Calculated properties

## an SnS-type monolayer of SnSe, at +2% strain along the zigzag axis with the other axis held, in a form that is relaxed from a start with the two planes slid opposite ways, and the metals close together between the chalcogens, on the polar form's lattice
LDA results
remark: not checked against measurements; the polar form is unstable
E − E_polar: 372.78 meV per 4-atom cell

## Janus monolayer Ge₂SSe of SnS type with Ge–S in the top sublayer and Ge–Se in the bottom sublayer, polar distortion turned 90° onto the zigzag axis, polar-phase cell
GGA-PBEsol results
remark: not checked against measurements
E − E_polar: 60.71 meV per 4-atom cell